Calculated properties

When the etch step (*O)3Si(OCH3) + H2O(g) → (*O)3Si(OH) + CH3OH(g) (H2O replacing OCH3) on α-cristobalite SiO2(101) with 4.9 OCH3 per nm² (1.63 nm² cell) is calculated with r²SCAN+rVV10, the length of the new Si-O bond in the product is 1.62 Å.